Calculated properties

Formula	Space group	Theory	Result
Gd3Ga5O12	Ia-3d	r2SCAN	average on-site force constant of Gd 219 N/m; average on-site force constant of Ga 324 N/m; average on-site force constant of O 216 N/m
SrCa2WN4	Pbca	r2SCAN	average on-site force constant of Sr 93 N/m; average on-site force constant of Ca 124 N/m; average on-site force constant of W 852 N/m; average on-site force constant of N 234 N/m
BiI3-type ferric chloride	-	r2SCAN+U+rVV10	average on-site force constant of Fe 146 N/m; average on-site force constant of Cl 87 N/m
BiTiSbO6	P-31c, no. 163	r2SCAN	average on-site force constant of Bi 129 N/m; average on-site force constant of Ti 321 N/m; average on-site force constant of Sb 576 N/m; average on-site force constant of O 200 N/m